Simulation summary

| formula | space group | method | L* (CIELAB colour) | a* (CIELAB colour) | b* coordinate in CIELAB colour space | colour coordinate C* (CIELAB) |
|---|---|---|---|---|---|---|
| Sc2CrCo3 | P63/mmc, hexagonal | DFT (r2SCAN) | 81 | 0.00 | 3 | 3 |
| Ho2RhSi3 | P63/mmc, hexagonal | DFT (r2SCAN) | 76 | 1 | 4 | 4 |